First-principles data

HSE predicts that ordered NaO4I0.5Br0.5 in I-4m2 has a calculated energy band gap of 4.34 eV.

PBEsol+SOC predicts that CoOs4Hf5 in P4/mmm (biaxial ε_∥ = -3%, (001) plane) has an average DOS within approximately ±0.2 eV of the Fermi level of 0.404 states/eV per atom, a largest on-site spin moment of 0.876 Bohr magnetons and a maximum on-site orbital magnetic moment (absolute value) of 0.060 Bohr magnetons.

r2SCAN+rVV10 gives W3MoS8 in Imm2 (at 4 GPa) an atomic volume of 16.9 A^3/atom.

r²SCAN gives WMoO6 in P4/mmm (at 2.5 GPa) a volume strain ε_V of -1.005 %.

GGA-PBEsol gives PtTiSi2 in Pmmm (-3% strain along [010], no Poisson relaxation) an average DOS within approximately ±0.2 eV of the Fermi level of 0.532 states/eV per atom, an average Fermi velocity of 4.624 10⁵ m/s, an E_strain of 10.07 meV atom⁻¹ and an axial stress under uniaxial loading (tensile positive) of -7.619 GPa.

AM05 gives TaOF2 in P4/mmm an atomic volume of 16.0 A^3/atom.

GGA-PBEsol gives AgGaTe2 in I-42d an E_form of -0.24 eV/atom. In the lab, it shows a formation enthalpy of -119.6 kJ/mol (298 K, EMF).

HSE12s gives Fe2Co in P-3m1 (+2.4% biaxial strain in the (0001) plane) a calculated energy band gap of 0.00 eV.